When the transition state for diffusion of H into the Ru(10-11) surface (the most weakly bound atom of an adsorbed layer of 10.6 H atoms/nm² (7 per cell), with the others left on the surface, between its most stable site on the surface and that up to 2.15 Å deep) is calculated with rev-vdW-DF2 (remark: the saddle leads to a state with another adatom moved), the signed vertical distance of H above the clean slab's top atoms is -0.19 Å, the shortest H–Ru distance is 1.66 Å, the d(H–H) to the nearest other atom of the adlayer is 2.12 Å and the H Bader charge is -0.22 e.
When H in place of one Si atom 2.5 Å below the Si-terminated tetragonal MoSi2(112) surface (H sits at the side of the vacancy, whose formation is included) is calculated with rev-vdW-DF2 (remark: metastable, as a structure with a displaced host atom lies lower), the signed vertical distance of H above the clean slab's top atoms is -3.34 Å, the H displacement from the ideal lattice site is 1.11 Å, the shortest H–Mo distance is 1.86 Å, the shortest H–Si distance is 2.24 Å, the H Bader charge is -0.29 e and the max. host atom displacement is 0.97 Å.